Calculated properties

* lithium yttrium telluride LiYTe2 (space group #164): r2SCAN electron effective mass m* 0.50 mₑ
* scandium gallium carbide Sc2GaC (space group #160): PET-MAD-S 1.6 (machine-learned potential) C44 33.41 GPa, Poisson's ratio (Hill) 0.282, polycrystalline longitudinal sound velocity 5.673 km s⁻¹, isotropic aggregate VS 3.127 km s⁻¹, Debye temperature from elastic constants 402.6 K